DFT results

According to DFT (r2SCAN), SnSiO4 (P21/c, #14) (remark: doubtful) has a hole conductivity effective mass (directional harmonic mean) of 1.875 m₀.